Computed values

At the PBE level, Dy4RhNi6Sn6 [Im-3m] shows an atomic volume of 18.9 Å3/atom.
According to PET-OMAD-S (machine-learned potential), Sc3Al2InN6 [P-1] (P-1 site ordering, fraction of unlike pairs = 36%) has an atomic volume of 10.5 Å3/atom.
At the PET-OMAD-S (machine-learned potential) level, In3NPAs [Cm] (+1.6% [001] uniaxial strain) shows an atomic volume of 22.5 Å3/atom.
According to r2SCAN, Sc3InGa2N6 [P3m1] has an atomic volume of 13.6 Å3/atom.